indium monophosphide, silicon–phosphorus defect pair (Si_{In}–P_{In}), charge +2, spin 1/2, about Cs symmetry, nucleus: P with 1 P at 2.25 Å and 3 In at 2.63 to 2.66 Å, 4.29 Å from the atom with the most spin by HSE (remark: the isotropic part lacks core polarization) → ³¹P HFC Axx (principal value of smallest magnitude) 42.2 MHz, ³¹P principal hyperfine coupling constant (intermediate in magnitude) 48.8 MHz, strongest principal phosphorus-31 hyperfine coupling 115 MHz